formula; symmetry; system; functional; ΔM_tot per vacancy [Bohr magnetons]
lithium calcium tin nitride LiCaSnN; I4mm; neutral point defect V_N; r2SCAN+rVV10; 0.00
BiInS2; R-3m; neutral Bi vacancy; r2SCAN+rVV10; 0.00